DFT results

crystal  space group  case  method  remark  result
ZrO$_{2}$($\bar{1}$11) (monoclinic, hydroxylated, bridging OH at 4.5 nm⁻²)  -  surface O atom (bonded to 2 Zr, and to Hf of the adsorbate; 0.3 Å below the adsorbate-free surface's top heavy atom) beside the adsorbed product of the step O-H* + HfCl4 → O-HfCl3* + HCl, adsorbed at an areal density of 0.75/nm²  r2SCAN on r2SCAN+rVV10 geometries  the product may have lower forms  ground-state Bader charge of O -1.28 e; Bader atomic charge q(O) in the core-hole final state, hole charge counted -0.79 e
dehydrated amorphous SiO$_{2}$ surface exposing strained silicon atoms and bearing 1.4 free OH groups per square nanometer  -  O atom (bonded to C and Hf, and to Si of the surface; O-C 1.43 Å, O-Hf 2.09 Å, O-surface Si 1.85 Å) of intact adsorbed Hf(OMe)4, adsorbed at an areal density of 0.69/nm²  r2SCAN on r2SCAN+rVV10 geometries  one small patch, and a learned potential made the glass; the surface is metastable, as it has a lower form; at best metastable, as a reacted form is lower  ground-state Bader charge of O -1.33 e; Bader atomic charge q(O) in the core-hole final state, hole charge counted -0.78 e; gain in QTAIM electron population of the adsorbate due to the core hole (exaggerates the charge transfer) 0.14
monoclinic HfO$_{2}$  No. 14  silicon substitutional on hafnium paired with interstitial fluorine, defect charge of -1  DFT (r2SCAN)  -  partial charge q from Bader analysis of one O atom 3.7 Å away from the defect center, the lower in signed value of 2 types there -1.36 e; Bader charge of one O atom 3.7 Å from the defect center (higher value of the 2 types at that distance) -1.28 e; QTAIM charge of a single O atom 4.4 Å away from the defect centre -1.28 e
a-Al$_{2}$O$_{3}$ with OH coverage of 7.2 nm⁻²  -  surface O atom (bonded to H and 2 Al; accepting an H bond from O, donating an H bond to F; 2.4 Å below the adsorbate-free surface's top heavy atom) beside reacted MoF6 (split into F5MoO (with O from the slab, with no bond to the surface) and F (on Al)), adsorbed at an areal density of 0.90/nm²  r2SCAN on r2SCAN+rVV10 geometries  one small patch, and a learned potential made the glass; the surface is metastable, as it has a lower form; includes a rearrangement of the slab; other products may be lower  ground-state Bader charge of O -1.56 e; Bader atomic charge q(O) in the core-hole final state, hole charge counted -0.93 e
Ru(0001), with a quarter layer of O in hcp hollows (2×2)  -  surface O atom (bonded to 3 Ru, and to Al of the adsorbate; 0.1 Å above the adsorbate-free surface's top heavy atom) beside intact adsorbed AlEt3, coverage 0.99 per nm²  r2SCAN on r2SCAN+rVV10 geometries  -  ground-state Bader charge of O -1.15 e; Bader atomic charge q(O) in the core-hole final state, hole charge counted -0.80 e
a-InGaZnO$_{4}$ with OH coverage of 6.9 nm⁻²  -  surface O atom (bonded to 2 H and In; donating an H bond to O; 0.2 Å above the adsorbate-free surface's top heavy atom) beside intact adsorbed SiHCl3, adsorbed at an areal density of 0.86/nm²  r2SCAN on r2SCAN+rVV10 geometries  one small patch, and a learned potential made the glass; the surface is metastable, as it has a lower form; at best metastable, as a reacted form is lower; a bond of the surface opens  ground-state Bader charge of O -1.32 e; Bader atomic charge q(O) in the core-hole final state, hole charge counted -0.83 e
clean Ir(111)  -  O atom (in MoO2; bonded to Mo) of the adsorbed product of the step MoO2Cl* → MoO2* + Cl* (earlier: MoO2Cl2 dissociates at its bond to Cl), adsorbed at an areal density of 0.98/nm²  r2SCAN on r2SCAN+rVV10 geometries  the product may have lower forms  ground-state Bader charge of O -0.84 e; Bader atomic charge q(O) in the core-hole final state, hole charge counted -0.60 e; gain in QTAIM electron population of the adsorbate due to the core hole (exaggerates the charge transfer) 0.92
bixbyite In$_{2}$O$_{3}$  -  germanium substitutional on indium paired with a nitrogen substitutional on oxygen, q = 0, In site (6 × O, 2.18 Å)  DFT (r2SCAN)  -  O Bader charge averaged over 2 atoms located 2.2 Å from the center of the defect -1.29 e; QTAIM charge of a single O atom 2.3 Å away from the defect centre -1.29 e; QTAIM charge of a single O atom 2.4 Å away from the defect centre -1.29 e; In Bader charge averaged over 2 atoms located 2.6 Å from the center of the defect 1.87 e; QTAIM charge of a single In atom 2.9 Å away from the defect centre 1.87 e; QTAIM charge of a single O atom 3.0 Å away from the defect centre -1.28 e
bixbyite Y$_{2}$O$_{3}$  -  silicon substitutional on yttrium paired with an oxygen interstitial, defect charge +1, Y site with CN = 6, host d(Y–O) = 2.25–2.33 Å  DFT (r2SCAN)  -  QTAIM charge of a single O atom 3.1 Å away from the defect centre -1.42 e; Y Bader charge averaged over 4 atoms located 3.4 Å from the center of the defect 2.21 e; QTAIM charge of a single Y atom 3.6 Å away from the defect centre 2.21 e; QTAIM charge of a single O atom 3.7 Å away from the defect centre -1.46 e; QTAIM charge of a single Y atom 3.7 Å away from the defect centre 2.21 e; QTAIM charge of a single O atom 3.8 Å away from the defect centre -1.46 e
monoclinic Ga$_{2}$O$_{3}$  -  oxygen interstitial, charge 0, on the O site with 3 Ga at 1.84 to 1.94 Å, atom: O with 1 O at 1.45 Å and 2 Ga at 1.86 to 1.92 Å, bonded to the defect's own O  DFT (r2SCAN)  -  ground-state Bader charge of O -0.75 e; O Bader charge variation ΔQ with respect to the perfect lattice 0.55 e
Ni2Al3  P-3m1  O migration by the interstitial mechanism, at the highest saddle for diffusion in three dimensions, O next to 3 Al and 2 Ni  DFT (r2SCAN)  -  net Bader charge of oxygen -1.58 e; V$_{Bader}$(O) 10.6 Å³
NiAl(110) (clean surface)  -  O atom (bonded to N, and to Al of the surface) of intact adsorbed N2O, adsorbed at an areal density of 1.08/nm²  r2SCAN on r2SCAN+rVV10 geometries  at best metastable, as a reacted form is lower  ground-state Bader charge of O -0.90 e; Bader atomic charge q(O) in the core-hole final state, hole charge counted -0.58 e; gain in QTAIM electron population of the adsorbate due to the core hole (exaggerates the charge transfer) 0.63